DFT results

Crystal  Space group  Functional  Remark  Pugh's ratio B/G  Longitudinal wave speed cL [km/s]  Sound velocity vT (shear mode) [km/s]  Average elastic wave velocity vm [km/s]  Characteristic Debye temperature Θ [K]  κph,min [W m⁻¹ K⁻¹]
Pd2AgSb2  C2/m  r2SCAN meta-GGA  metallic, and in good metals electrons carry most of the heat  4.03  3.84  1.66  1.87  204  0.53
Y2MgS4  Cmc2_1  r2SCAN meta-GGA  -  2.00  5.89  3.23  3.60  384  0.88